When La2Zn6PbSi3 (P-6m2, No. 187) is calculated with r2SCAN meta-GGA (remark: doubtful: the cell and its end members may not have kept one structure), the mixing enthalpy with respect to P6/mmm LaZn3Si2 and P6/mmm LaZn3Pb2 is 25.87 meV atom⁻¹.